Calculated properties

compound, case, theory, remark, result
"amorphous multicomponent oxide with In, Ga and Zn cations in a mole ratio of 1:4:1", "O atom (neighbours Ga at 1.84 Å (which has 4 O), Zn at 2.03 Å (4 O), In at 2.07 Å (5 O)), defect-free, quenched sample 6, 1 eV broadening, energy scale calibrated to ZnO's measured peak", r²SCAN with a full core hole, such values missed their lab check; a learned potential made the glass, oxygen K-edge photoabsorption onset (defined by σ reaching 0.25 Mb) 531.77 eV; normalized first moment of the O K-edge XAS spectrum over 528–548 eV 538.45 eV; O K-edge XANES peak energy (peak 1 of 4) 533.2 eV; position of the 2nd of 4 oxygen K-edge absorption peaks 536.9 eV; O K-edge XANES peak position (peak 3 of 4) 538.8 eV; photon energy of the 4th of 4 absorption maxima at the oxygen K edge 545.0 eV
amorphous In-Zn oxide (In:Zn = 1:2), "O atom (neighbours Zn at 1.98 Å (which has 4 O), In at 2.10 Å (5 O), Zn at 2.12 Å (5 O), In at 2.23 Å (5 O)), defect-free, quenched sample 4, 1 eV broadening, energy scale calibrated to ZnO's measured peak", r²SCAN with half a core hole, such values missed their lab check; a learned potential made the glass, oxygen K-edge photoabsorption onset (defined by σ reaching 0.25 Mb) 531.35 eV; normalized first moment of the O K-edge XAS spectrum over 528–548 eV 538.58 eV; O K-edge XANES peak energy (peak 1 of 4) 534.3 eV; position of the 2nd of 4 oxygen K-edge absorption peaks 536.8 eV; O K-edge XANES peak position (peak 3 of 4) 541.6 eV; photon energy of the 4th of 4 absorption maxima at the oxygen K edge 544.3 eV
amorphous indium gallium oxide with an atomic In:Ga ratio of 1:2, "O atom (neighbours Ga at 1.94 Å (which has 5 O), In at 2.10 Å (6 O), Ga at 2.13 Å (6 O), In at 2.14 Å (5 O)), defect-free, quenched sample 1, rearranged to a lower form, 1 eV broadening, energy scale calibrated to ZnO's measured peak", r²SCAN with half a core hole, such values missed their lab check; a learned potential made the glass, oxygen K-edge photoabsorption onset (defined by σ reaching 0.25 Mb) 531.75 eV; normalized first moment of the O K-edge XAS spectrum over 528–548 eV 539.03 eV; O K-edge XANES peak energy (peak 1 of 2) 533.5 eV; position of the 2nd of 2 oxygen K-edge absorption peaks 538.9 eV
a-InGaZnO4 (cooling rate 3 K/ps), "O atom (neighbours Ga at 1.82 Å (which has 4 O), Zn at 1.94 Å (4 O), In at 2.07 Å (5 O)), defect-free, quenched sample 6, 1 eV broadening, energy scale calibrated to ZnO's measured peak", LAK with a full core hole on r²SCAN geometries, such values missed their lab check; a learned potential made the glass, oxygen K-edge photoabsorption onset (defined by σ reaching 0.25 Mb) 532.16 eV; normalized first moment of the O K-edge XAS spectrum over 528–548 eV 538.39 eV; O K-edge XANES peak energy (peak 1 of 3) 534.2 eV; position of the 2nd of 3 oxygen K-edge absorption peaks 539.0 eV; O K-edge XANES peak position (peak 3 of 3) 545.6 eV
amorphous Ga2O3, "O atom (neighbours Ga at 1.82 Å (which has 5 O), Ga at 1.90 Å (5 O), Ga at 1.95 Å (5 O)), defect-free, quenched sample 3, 1 eV broadening, energy scale calibrated to ZnO's measured peak", r²SCAN with half a core hole, such values missed their lab check; a learned potential made the glass, oxygen K-edge photoabsorption onset (defined by σ reaching 0.25 Mb) 532.41 eV; normalized first moment of the O K-edge XAS spectrum over 528–548 eV 539.62 eV; O K-edge XANES peak energy (peak 1 of 3) 536.0 eV; position of the 2nd of 3 oxygen K-edge absorption peaks 540.5 eV; O K-edge XANES peak position (peak 3 of 3) 544.5 eV
amorphous indium zinc oxide with an atomic In:Zn ratio of 5:1, "O atom (neighbours In at 2.09 Å (which has 5 O), In at 2.10 Å (6 O), In at 2.13 Å (5 O)), defect-free, quenched sample 6, 1 eV broadening, energy scale calibrated to ZnO's measured peak", r²SCAN with half a core hole, such values missed their lab check; a learned potential made the glass, oxygen K-edge photoabsorption onset (defined by σ reaching 0.25 Mb) 531.10 eV; normalized first moment of the O K-edge XAS spectrum over 528–548 eV 538.29 eV; O K-edge XANES peak energy (peak 1 of 3) 533.7 eV; position of the 2nd of 3 oxygen K-edge absorption peaks 536.7 eV; O K-edge XANES peak position (peak 3 of 3) 539.9 eV
amorphous indium zinc oxide with an atomic In:Zn ratio of 2:1, "O atom (neighbours In at 2.04 Å (which has 5 O), In at 2.12 Å (6 O), In at 2.30 Å (6 O), In at 2.42 Å (6 O)), defect-free, quenched sample 2, 1 eV broadening, energy scale calibrated to ZnO's measured peak", r²SCAN with half a core hole, such values missed their lab check; a learned potential made the glass, oxygen K-edge photoabsorption onset (defined by σ reaching 0.25 Mb) 531.29 eV; normalized first moment of the O K-edge XAS spectrum over 528–548 eV 538.40 eV; O K-edge XANES peak energy (peak 1 of 4) 533.4 eV; position of the 2nd of 4 oxygen K-edge absorption peaks 536.5 eV; O K-edge XANES peak position (peak 3 of 4) 538.8 eV; photon energy of the 4th of 4 absorption maxima at the oxygen K edge 546.6 eV
amorphous In-Ga-Zn oxide (In:Ga:Zn = 3:1:1), "O atom (of a hydroxyl; neighbours Ga at 1.92 Å (which has 6 O), Zn at 2.03 Å (5 O), In at 2.59 Å (6 O); H at 0.984 Å; 0.98 Å from the defect) at interstitial H (charge +1; as a hydroxyl; nearest metals Ga at 2.4 Å, Zn at 2.4 Å, Zn at 2.7 Å, In at 3.0 Å and In at 3.2 Å), 1 eV broadening, energy scale calibrated to ZnO's measured peak", LAK with a full core hole on r²SCAN geometries, such values missed their lab check; a learned potential made the glass, oxygen K-edge photoabsorption onset (defined by σ reaching 0.25 Mb) 533.99 eV; normalized first moment of the O K-edge XAS spectrum over 528–548 eV 539.65 eV; O K-edge XANES peak energy (peak 1 of 2) 536.2 eV; position of the 2nd of 2 oxygen K-edge absorption peaks 539.9 eV
amorphous gallium zinc oxide with an atomic Ga:Zn ratio of 1:5, "O atom (neighbours Ga at 1.87 Å (which has 4 O), Zn at 1.89 Å (3 O), Zn at 1.99 Å (4 O), Zn at 2.37 Å (4 O); 2.66 Å from the defect) at an O vacancy (charge +2; the missing O was bonded to 1 Ga and 2 Zn; nearest metals Zn at 2.2 Å, Zn at 2.3 Å, Ga at 2.7 Å, Ga at 3.1 Å and Zn at 3.3 Å), 1 eV broadening, energy scale calibrated to ZnO's measured peak", r²SCAN with half a core hole, such values missed their lab check; a learned potential made the glass; includes a lasting rearrangement of the glass, oxygen K-edge photoabsorption onset (defined by σ reaching 0.25 Mb) 532.06 eV; normalized first moment of the O K-edge XAS spectrum over 528–548 eV 539.15 eV; O K-edge XANES peak energy (peak 1 of 3) 534.7 eV; position of the 2nd of 3 oxygen K-edge absorption peaks 538.0 eV; O K-edge XANES peak position (peak 3 of 3) 542.1 eV
"amorphous multicomponent oxide with In, Ga and Zn cations in a mole ratio of 2:3:1", "O atom (neighbours Ga at 1.86 Å (which has 4 O), Zn at 1.91 Å (4 O), In at 2.11 Å (5 O)), defect-free, quenched sample 7, 1 eV broadening, energy scale calibrated to ZnO's measured peak", LAK with a full core hole on r²SCAN geometries, such values missed their lab check; a learned potential made the glass, oxygen K-edge photoabsorption onset (defined by σ reaching 0.25 Mb) 532.17 eV; normalized first moment of the O K-edge XAS spectrum over 528–548 eV 538.64 eV; O K-edge XANES peak energy (peak 1 of 3) 534.4 eV; position of the 2nd of 3 oxygen K-edge absorption peaks 536.9 eV; O K-edge XANES peak position (peak 3 of 3) 546.6 eV
amorphous indium gallium oxide with an atomic In:Ga ratio of 2:1, "O atom (neighbours Ga at 1.92 Å (which has 5 O), In at 2.04 Å (5 O), In at 2.13 Å (5 O)), defect-free, quenched sample 3, 1 eV broadening, energy scale calibrated to ZnO's measured peak", LAK with a full core hole on r²SCAN geometries, such values missed their lab check; a learned potential made the glass, oxygen K-edge photoabsorption onset (defined by σ reaching 0.25 Mb) 531.26 eV; normalized first moment of the O K-edge XAS spectrum over 528–548 eV 539.00 eV; O K-edge XANES peak energy (peak 1 of 5) 532.6 eV; position of the 2nd of 5 oxygen K-edge absorption peaks 534.6 eV; O K-edge XANES peak position (peak 3 of 5) 537.5 eV; photon energy of the 4th of 5 absorption maxima at the oxygen K edge 539.6 eV
amorphous In-Ga-Zn oxide (In:Ga:Zn = 2:1:1), "O atom (neighbours Zn at 2.07 Å (which has 4 O), In at 2.15 Å (5 O), In at 2.26 Å (5 O), In at 2.35 Å (6 O)), defect-free, quenched sample 5, 1 eV broadening, energy scale calibrated to ZnO's measured peak", LAK with a full core hole on r²SCAN geometries, such values missed their lab check; a learned potential made the glass, oxygen K-edge photoabsorption onset (defined by σ reaching 0.25 Mb) 531.23 eV; normalized first moment of the O K-edge XAS spectrum over 528–548 eV 537.82 eV; O K-edge XANES peak energy (peak 1 of 2) 533.3 eV; position of the 2nd of 2 oxygen K-edge absorption peaks 537.7 eV
amorphous Ga-Zn oxide (Ga:Zn = 1:2), "O atom (neighbours Ga at 1.84 Å (which has 4 O), Ga at 1.92 Å (4 O), Zn at 1.97 Å (4 O), Zn at 2.42 Å (5 O)), defect-free, quenched sample 1, 1 eV broadening, energy scale calibrated to ZnO's measured peak", LAK with a full core hole on r²SCAN geometries, such values missed their lab check; a learned potential made the glass, oxygen K-edge photoabsorption onset (defined by σ reaching 0.25 Mb) 532.69 eV; normalized first moment of the O K-edge XAS spectrum over 528–548 eV 538.72 eV; O K-edge XANES peak energy (peak 1 of 3) 535.0 eV; position of the 2nd of 3 oxygen K-edge absorption peaks 541.7 eV; O K-edge XANES peak position (peak 3 of 3) 546.8 eV
"amorphous multicomponent oxide with In, Ga and Zn cations in a mole ratio of 3:2:1", "O atom (neighbours Ga at 1.85 Å (which has 4 O), Ga at 1.88 Å (4 O), In at 2.20 Å (5 O)), defect-free, quenched sample 6, 1 eV broadening, energy scale calibrated to ZnO's measured peak", r²SCAN with a full core hole, such values missed their lab check; a learned potential made the glass, oxygen K-edge photoabsorption onset (defined by σ reaching 0.25 Mb) 532.35 eV; normalized first moment of the O K-edge XAS spectrum over 528–548 eV 538.57 eV; O K-edge XANES peak energy (peak 1 of 2) 535.2 eV; position of the 2nd of 2 oxygen K-edge absorption peaks 545.2 eV
amorphous gallium zinc oxide with an atomic Ga:Zn ratio of 1:1, "O atom (neighbours Ga at 1.87 Å (which has 4 O), Ga at 1.88 Å (4 O), Ga at 2.07 Å (5 O)), defect-free, quenched sample 4, 1 eV broadening, energy scale calibrated to ZnO's measured peak", r²SCAN with a full core hole, such values missed their lab check; a learned potential made the glass, oxygen K-edge photoabsorption onset (defined by σ reaching 0.25 Mb) 532.87 eV; normalized first moment of the O K-edge XAS spectrum over 528–548 eV 538.47 eV; energy of the absorption maximum in the single-peaked O K-edge spectrum 535.0 eV
amorphous indium gallium oxide with an atomic In:Ga ratio of 3:1, "O atom (neighbours Ga at 1.82 Å (which has 4 O), Ga at 1.84 Å (5 O), In at 2.14 Å (6 O)), defect-free, quenched sample 7, 1 eV broadening, energy scale calibrated to ZnO's measured peak", r²SCAN with a full core hole, such values missed their lab check; a learned potential made the glass, oxygen K-edge photoabsorption onset (defined by σ reaching 0.25 Mb) 532.49 eV; normalized first moment of the O K-edge XAS spectrum over 528–548 eV 538.89 eV; O K-edge XANES peak energy (peak 1 of 2) 535.4 eV; position of the 2nd of 2 oxygen K-edge absorption peaks 539.9 eV
"amorphous multicomponent oxide with In, Ga and Zn cations in a mole ratio of 4:1:1", "O atom (neighbours In at 2.09 Å (which has 6 O), In at 2.16 Å (5 O), In at 2.18 Å (5 O), In at 2.26 Å (7 O)), defect-free, quenched sample 7, rearranged to a lower form, 1 eV broadening, energy scale calibrated to ZnO's measured peak", LAK with a full core hole on r²SCAN geometries, such values missed their lab check; a learned potential made the glass, oxygen K-edge photoabsorption onset (defined by σ reaching 0.25 Mb) 531.55 eV; normalized first moment of the O K-edge XAS spectrum over 528–548 eV 538.53 eV; O K-edge XANES peak energy (peak 1 of 2) 533.2 eV; position of the 2nd of 2 oxygen K-edge absorption peaks 539.0 eV
"amorphous multicomponent oxide with In, Ga and Zn cations in a mole ratio of 2:1:3", "O atom (neighbours Zn at 1.94 Å (which has 4 O), Ga at 1.99 Å (5 O), Zn at 2.16 Å (5 O), In at 2.27 Å (6 O)), defect-free, quenched sample 6, 1 eV broadening, energy scale calibrated to ZnO's measured peak", r²SCAN with a full core hole, such values missed their lab check; a learned potential made the glass, oxygen K-edge photoabsorption onset (defined by σ reaching 0.25 Mb) 532.00 eV; normalized first moment of the O K-edge XAS spectrum over 528–548 eV 538.43 eV; O K-edge XANES peak energy (peak 1 of 2) 533.9 eV; position of the 2nd of 2 oxygen K-edge absorption peaks 538.6 eV
amorphous indium zinc oxide with an atomic In:Zn ratio of 1:5, "O atom (neighbours Zn at 1.90 Å (which has 4 O), Zn at 1.92 Å (4 O), Zn at 2.00 Å (3 O), Zn at 2.00 Å (4 O); 2.61 Å from the defect) at an O vacancy (charge 0; the missing O was bonded to 4 Zn; nearest metals Zn at 1.6 Å, Zn at 1.7 Å, Zn at 1.8 Å, Zn at 2.5 Å and In at 3.0 Å), 1 eV broadening, energy scale calibrated to ZnO's measured peak", r²SCAN with half a core hole, such values missed their lab check; a learned potential made the glass; it may ionize in a larger cell, oxygen K-edge photoabsorption onset (defined by σ reaching 0.25 Mb) 531.87 eV; normalized first moment of the O K-edge XAS spectrum over 528–548 eV 538.94 eV; O K-edge XANES peak energy (peak 1 of 3) 533.7 eV; position of the 2nd of 3 oxygen K-edge absorption peaks 538.1 eV; O K-edge XANES peak position (peak 3 of 3) 545.3 eV